Simulation summary

crystal & symmetry & case & theory & remark & result \\
\hline
NiCo$_2$W & P4/mmm, no. 123 & - & hybrid DFT (HSE06) & - & density of states N(E) averaged over approximately E$_F$ ± 0.2 eV 0.223 states/eV per atom; mean Fermi velocity ⟨v$_F$⟩ 4.547 10⁵ m/s \\
Ca2AlTaO6 & R-3 & - & DFT (r2SCAN) & - & density 5.742 g/cm^3; average nearest-neighbor distance ⟨d$_{NN}$⟩ 2.001 Å; unit cell dimension a 5.408 Å; c 13.16 Å; average of the 6 shortest interatomic distances from the Al site 1.903 Å \\
GaInZnS$_4$ & I-4, no. 82 & - & DFT-PBEsol & - & direction-averaged hole mass m$_h$ (harmonic mean) 0.414 m0; polycrystalline shear modulus in the Voigt-Reuss-Hill approximation 25.19 GPa; polycrystalline Young's modulus (Hill) 63.23 GPa; c$_{11}$ 64.39 GPa; c$_{12}$ 38.55 GPa \\
SrRbCO$_3$F & P-6m2, no. 187 & - & MS2 & - & electron effective mass 0.57 m0 \\
anti-CdI2-type Ta$_2$C & - & +0.8% biaxial strain in the (11-20) plane & DFT-PBEsol & without LO-TO splitting & maximum zone-center phonon frequency (no LO-TO splitting) 667 cm⁻¹ \\
fct PtCo & - & - & DFT (LDA) & without LO-TO splitting & maximum zone-center phonon frequency (no LO-TO splitting) 234 cm⁻¹ \\
Na$_4$Cs$_4$Po$_3$Te & I4mm, no. 107 & - & DFT-PBEsol & - & electron effective mass 0.18 m0 \\
Zr2PdSi2 & Immm & - & hybrid DFT (HSE06) & without LO-TO splitting & maximum zone-center phonon frequency (no LO-TO splitting) 440 cm⁻¹ \\